First-principles data

Within r2SCAN+rVV10, the reaction Zr-O + NH3 → Zr-NH2 + H-O of one molecule with one Zr-O bond in amorphous ZrSiO4 network (barrier top at a typical 2.19 Å bond, attacked Zr 7-fold coordinated by O, leaving O bound to 1 Si and 2 Zr at 102° and 105° to the bond) (remark: a learned potential made the glass; other bonds change too; leaves out any barrier to the bond's final parting) is found to have an imaginary frequency (rest of the glass fixed) of 654 cm-1, a Zr(attacked)–O(leaving) distance of 2.42 Å, a r(Zr_attacked–N_molecule) of 2.39 Å, an interatomic distance between the reacting molecule's N and the migrating H of 1.48 Å and an internuclear distance r from the migrating H to the leaving-group O of 1.09 Å. Within r2SCAN+rVV10, the reaction Si-Si + H2 → Si-H + H-Si of one molecule with one Si-Si bond in amorphous Si40O70 cell representing SiOₓ at x = 1.75 (saddle point, typical Si–Si bond of 2.35 Å (attacked Si: 3 O, 1 Si, leaving Si: 3 O, 1 Si at 105°, 112°, 116° to the bond)) (remark: the glass is a bond-switching model; other bonds change too) is found to have an imaginary frequency (rest of the glass fixed) of 1173 cm-1, an interatomic distance between the attacked and leaving silicon atoms of 2.63 Å, a distance from the molecule-derived attacking H to the attacked Si site of 1.76 Å, a distance between the molecule's attacking and transferred hydrogen atoms of 1.19 Å and an internuclear distance r from the migrating H to the leaving-group Si of 1.64 Å. The reaction Ti-O + H2 → Ti-H + H-O of one molecule with one Ti-O bond in amorphous SrTiO3 network (at one 1.74 Å bond picked as typical, with the attacked Ti bonded to 5 O, and the leaving O to 1 Ti and 3 Sr at angles of 111°, 127° and 142° to the bond, at the transition state) was studied in r2SCAN+rVV10 (remark: a learned potential made the glass; other bonds change too; reducing the cations instead may be far more favourable; the attacked bond doesn't fully break), where its imaginary frequency (rest of the glass fixed) equals 949 cm-1, its Ti(attacked)–O(leaving) distance equals 1.88 Å, its distance from the molecule-derived attacking H to the attacked Ti site equals 2.07 Å, its distance between the molecule's attacking and transferred hydrogen atoms equals 1.07 Å and its internuclear distance r from the migrating H to the leaving-group O equals 1.18 Å. The reaction Nb-O + CH3OH → Nb-OCH3 + H-O of one molecule with one Nb-O bond in amorphous Nb2O5 network (at the transition state for one representative 2.15 Å Nb–O bond, attacked Nb coordinated by 6 O, leaving O by 3 Nb at 118° and 131° to that bond) was studied in r2SCAN+rVV10 (remark: a learned potential made the glass; other bonds change too; the attacked bond doesn't fully break), where its imaginary frequency (rest of the glass fixed) equals 227 cm-1, its Nb(attacked)–O(leaving) distance equals 2.42 Å, its r(Nb_attacked–O_molecule) equals 1.99 Å, its interatomic distance between the reacting molecule's O and the migrating H equals 1.64 Å and its internuclear distance r from the migrating H to the leaving-group O equals 0.99 Å. The reaction Al-O + H2 → Al-H + H-O of one molecule with one Al-O bond in amorphous Al2SiO5 (at one 1.7 Å bond picked for a low transition state and for a low product, with the attacked Al bonded to 4 O, and the leaving O to 2 Al at an angle of 126° to the bond, at the transition state) was studied in r2SCAN+rVV10 (remark: a learned potential made the glass; other bonds change too; the attacked bond doesn't fully break), where its imaginary frequency (rest of the glass fixed) equals 905 cm-1, its Al(attacked)–O(leaving) distance equals 1.77 Å, its distance from the molecule-derived attacking H to the attacked Al site equals 2.50 Å, its distance between the molecule's attacking and transferred hydrogen atoms equals 1.10 Å and its internuclear distance r from the migrating H to the leaving-group O equals 1.19 Å. The reaction Ge-Se + HCl → Ge-Cl + H-Se of one molecule with one Ge-Se bond in amorphous GeSe2 (at one 2.4 Å bond picked for a low product, with the attacked Ge bonded to 4 Se, and the leaving Se to 2 Ge at an angle of 79° to the bond, at the transition state) was studied in r2SCAN+rVV10 (remark: a learned potential made the glass; the highest of 3 saddles), where its imaginary frequency (rest of the glass fixed) equals 386 cm-1, its Ge(attacked)–Se(leaving) distance equals 2.50 Å, its r(Ge_attacked–Cl_molecule) equals 3.29 Å, its interatomic distance between the reacting molecule's Cl and the migrating H equals 2.18 Å and its internuclear distance r from the migrating H to the leaving-group Se equals 1.51 Å. Within r2SCAN+rVV10, the reaction Ta-O + CH3OH → Ta-OCH3 + H-O of one molecule with one Ta-O bond in amorphous Ta2O5 network (transition state for one 1.9 Å Ta–O bond chosen for a low TS energy, attacked Ta bonded to 6 O, leaving O bonded to 2 Ta with a bond angle of 130°) (remark: a learned potential made the glass; other bonds change too; the attacked bond doesn't fully break) is found to have an imaginary frequency (rest of the glass fixed) of 230 cm-1, a Ta(attacked)–O(leaving) distance of 2.02 Å, a r(Ta_attacked–O_molecule) of 2.42 Å, an interatomic distance between the reacting molecule's O and the migrating H of 1.33 Å and an internuclear distance r from the migrating H to the leaving-group O of 1.09 Å. Within r2SCAN+rVV10, the reaction Ge-Ge + CH3OH → Ge-OCH3 + H-Ge of one molecule with one Ge-Ge bond in amorphous GeSe network (saddle point, typical Ge–Ge bond of 2.72 Å (attacked Ge: 2 Se, 1 Ge, leaving Ge: 2 Se, 2 Ge at 114°, 115°, 127° to the bond)) (remark: a learned potential made the glass) is found to have an imaginary frequency (rest of the glass fixed) of 822 cm-1, an interatomic distance between the attacked and leaving germanium atoms of 3.21 Å, a r(Ge_attacked–O_molecule) of 2.00 Å, an interatomic distance between the reacting molecule's O and the migrating H of 1.32 Å and an internuclear distance r from the migrating H to the leaving-group Ge of 1.72 Å.